Calculated properties

The F_O–Ga_Zr pair in monoclinic ZrO₂ (charge -2, on the O site with 3 Zr at 2.05 to 2.16 Å, atom: Ga with 5 O at 2.05 to 2.62 Å and 1 F at 2.34 Å, part of the defect) was studied in DFT-r2SCAN, where its ground-state Bader charge of Ga equals 0.98 e.

The Al_Ga–Ti_Ga pair in beta-Ga₂O₃ (defect charge +1, Ga site with CN = 6, host d(Ga–O) = 1.94–2.07 Å) was studied in DFT-r2SCAN, where its QTAIM charge of a single Ga atom 4.5 Å away from the defect centre equals 2.00 e and its QTAIM charge of a single Ga atom 4.6 Å away from the defect centre equals 2.00 e.

Within DFT-r2SCAN, the Cd_Ga–Va_N pair in alpha-GaN (charge +2, atom: Ga with 3 N at 1.87 to 1.88 Å, 2.3 Å from the defect) is found to have a ground-state Bader charge of Ga of 1.47 e and a change in Ga Bader charge relative to the perfect crystal of -0.14 e.

Within DFT-r2SCAN, Ga diffusing by the vacancy mechanism in NbN (P6̄m2, hexagonal) (replacing niobium, with a niobium-site vacancy as its partner) is found to have a QTAIM (Bader) net atomic charge of Ga at the saddle point of 1.10 e, a Ga magnetic moment at the saddle point of 0.01 μB, a defect relaxation volume in the saddle-point configuration of -1.4 Å^3, a d_min(Ga-N) at the TS of 2.17 Å and a d_min(Ga-Nb) at the TS of 2.66 Å.

The Ga_As–S_As pair in zinc-blende GaAs (F4̄3m, cubic) (charge -1, atom: Ga with 4 Ga at 2.35 to 2.37 Å, part of the defect) was studied in DFT-r2SCAN, where its ground-state Bader charge of Ga equals -0.04 e and its change in Ga Bader charge relative to the perfect crystal equals -0.71 e.

Within r²SCAN+rVV10, one Ga atom on unsupported 1T-PtSe₂ monolayer with one missing Pt atom (in its adsorbed configuration, reached from the upper face) is found to have a Bader charge of Ga of 0.67 e, a Hirshfeld magnetic moment of Ga of 0.01 μB, a total spin magnetic moment of 1 μB and a nearest-neighbor Ga–Se distance of 2.54 Å.

A Ga atom (in CH4GaO; bonded to O and C, and to 2 O of the surface) of the adsorbed product of the step O-GaMe2* + H2O → O-GaMe(OH)* + CH4 (earlier: GaMe3 binds at O-H and loses Me as CH4) on hydroxylated (0001) slab of wurtzite ZnO (bridging OH: 5.6 nm⁻²) (0.92 nm⁻² coverage) was studied in r²SCAN on r²SCAN+rVV10 geometries (remark: the slab has an unscreened polarization field; the product may have lower forms), where its Bader charge on Ga in the ground state equals 1.68 e, its final-state partial charge on Ga from Bader analysis, including the charge of the core hole equals 2.02 e and its Bader electrons gained by the adsorbate upon core-hole creation (overestimates the charge transfer) equals 0.36.

Within DFT-r2SCAN, Va_Ga in zinc-blende GaSb (F4̄3m, cubic) (charge -3, atom: Ga with 4 Sb at 2.63 to 2.68 Å, 4.2 Å from the defect) is found to have a ground-state Bader charge of Ga of 0.28 e and a change in Ga Bader charge relative to the perfect crystal of -0.03 e.

substitutional Ga on the Ru site in amorphous Ru₃₇Ta₃₇N₂₆ (mean across local environments, one per site) was studied in DFT-r2SCAN (remark: a learned potential made the glass), where its Bader charge of Ga equals -0.04 e, its Ga Bader volume equals 14.1 Å^3, its magnetic moment of Ga equals 0 μB and its separation of the gallium atom from its closest neighbor equals 2.55 Å.

one Ga atom on free-standing monolayer 1H-WSe2 with a vacancy of one W and three of its Se neighbours (cut from the upper face) (where it lands from above) was studied in r²SCAN+rVV10, where its Bader charge of Ga equals 0.36 e, its Hirshfeld magnetic moment of Ga equals 0.03 μB, its total spin magnetic moment equals 1 μB, its nearest-neighbor Ga–Se distance equals 3.01 Å and its nearest-neighbor Ga–W distance equals 3.03 Å.

A Ga atom (bonded to 3 C, and to O of the surface) of intact adsorbed GaMe3 on β-Si3N4(0001) with 6.0 OH and 6.0 NH per nm² (coverage 0.67 per nm²) was studied in r²SCAN on r²SCAN+rVV10 geometries (remark: the surface is metastable, as it has a lower form), where its Bader charge on Ga in the ground state equals 1.33 e, its final-state partial charge on Ga from Bader analysis, including the charge of the core hole equals 1.62 e and its Bader electrons gained by the adsorbate upon core-hole creation (overestimates the charge transfer) equals 0.11.

Within DFT-r2SCAN, an added Ga atom in a-La₂Si₂O₇ (defect charge +1, energetically preferred site of each cell, arithmetic mean over cells) (remark: a learned potential made the glass) is found to have a Bader charge of Ga of 0.76 e and a total spin magnetic moment of 0.0 μB.